We ran r²SCAN+SOC on a neutral Zn vacancy in La5Ag2Zn (space group I4/mcm) (32-atom cell, from the pure elements) (remark: doubtful: it includes the strain energy of another functional's geometry) and found that its formation energy is 1.13 eV.
We ran r2SCAN on a (010)-oriented surface of GaRhY (space group Pnma, no. 62) (4.3 Å thin film) and found that its mean distance to the nearest neighbour is 2.565 Å, its distance between the film's outermost nuclei is 2.071 Å and its shortest distance between two atoms is 2.473 Å.
When Pb replacing Sn in Sn3Zr5P (space group P6_3/mcm, no. 193) (1 of 12 replaced) is calculated with PET-OMat-S (machine-learned potential), the substitution energy is 0.79 eV.
When a neutral Se-site vacancy in Sc2SeS (space group P6_3/mmc, no. 194) (32-atom simulation cell, with respect to the elemental phases) is calculated with LDA (remark: doubtful: it includes the strain energy of another functional's geometry), the formation energy is 4.59 eV.
When B2 ScZn (space group Pm-3m) is calculated with PBEsol, the density of states within about 0.2 eV of the Fermi level is 0.960 states/eV per atom and the mean Fermi velocity is 3.355 10⁵ m/s.
When Br replacing Te in Pt2Se3Te (space group P2/m, no. 10) (1 of 4 replaced) is calculated with r²SCAN+rVV10, the substitution energy is 0.36 eV.
We ran PBEsol+SOC on the (110) surface of Rh2CoAl (space group Fm-3m) (6.3 Å film) and found that its work function is 4.89 eV.
We ran PET-OMat-S (machine-learned potential) on N replacing Si (site 2 of 4) in SnSi2 (space group P2/m, no. 10) (1 of 16 replaced) and found that its substitution energy is 0.82 eV.
When the (110) surface of WSnS3Se (space group Imm2) (15.3 Å film) is calculated with LDA (remark: doubtful: it includes the strain energy of another functional's geometry), the surface energy is 0.41 J/m².
When a neutral O-site vacancy (site 2 of 4) in Ga4BaO7 (space group C2/c, no. 15) (24-atom simulation cell, with respect to the elemental phases) is calculated with MACE-MPA-0 (machine-learned potential), the formation energy is 4.52 eV.
When a neutral As-site vacancy (site 1 of 3) in Ga8As3Sb5 (space group P1, no. 1) (simulation box of 32 atoms) is calculated with r2SCAN, the mean outward shift of the defect site's first shell of neighbours is -0.185 Å and the largest shift of a host atom is 0.806 Å.
When a neutral Sn-site vacancy (site 2 of 2) in Sn2CdPbSe4 (space group Pm, no. 6) (simulation box of 32 atoms) is calculated with r²SCAN+rVV10, the theoretical gap between filled and empty levels is 0.000 eV.
We ran HSE06 on a sheet of WMoVSe6 and found that its ionization energy is 5.77 eV.
When AlMn4Hf (space group F-43m, no. 216) is calculated with PBEsol, the density of states within about 0.4 eV of the Fermi level is 1.264 states/eV per atom and the spin polarisation near the Fermi level is 9.87 %.
We ran PBEsol on GaAl2B2N5 (space group Imm2) and found that its formation energy is -1.00 eV per atom.
When a neutral Si-site vacancy in cristobalite silica (space group P4_12_12, no. 92) (simulation box of 24 atoms) is calculated with r2SCAN, the net spin moment of the cell is 4 μB, the largest spin moment on one atom is 0.821 μB and the median energy of the optical transitions is 3.746 eV.
When a (010)-oriented surface of Al5Co2Rh2Ru (space group Cm, no. 8) (6.2 Å thin film) is calculated with r²SCAN+rVV10 (remark: doubtful: it includes the strain energy of another functional's geometry), the surface energy is 2.66 J/m².
When a (101)-oriented surface of Au4NiY5 (space group P4/mmm, no. 123) (6.9 Å thin film) is calculated with r2SCAN, the work function is 3.37 eV.
When neutral Cu at an interstitial site in AlIn3P2As2 (space group C2, no. 5) (simulation box of 32 atoms) is calculated with PBEsol, the theoretical widest gap near the Fermi level is 0.502 eV and the theoretical gap between filled and empty levels is 0.000 eV.
We ran vdW-DF2 on W2TaTi (space group Imm2, no. 44) and found that its lowest optical phonon at the zone centre (negative if imaginary) is 117.2 cm⁻¹.
We ran r²SCAN+SOC on In3AsS2 (space group Immm, no. 71) and found that its density of states within about 0.2 eV of the Fermi level is 0.251 states/eV per atom.
When a neutral Sc interstitial in Al3ZnSc3Ge2 (space group P31m, no. 157) (27-atom simulation cell, with respect to the elemental phases) is calculated with PET-OMAD-S (machine-learned potential), the formation energy is 3.26 eV.
We ran r²SCAN+D3(BJ)-ATM on a (010)-oriented surface of Zr2N2O (space group C2/m, no. 12) (8.5 Å thin film) and found that its theoretical band gap is 1.69 eV.
We ran r2SCAN on a (100)-oriented surface of Zn2AuBaSi (space group I4mm, no. 107) (8.8 Å thin film) and found that its work function is 3.46 eV.